Computed values

| Compound | Symmetry | Method | Result |
|---|---|---|---|
| Cs2ScGaCl6 | Fm-3m | r2SCAN+rVV10 | magnetic moment 0.00 μB per atom |
| LiYAsH | P-6m2 | r²SCAN | density 4.91 g/cm³; cohesive energy 3.84 eV/atom |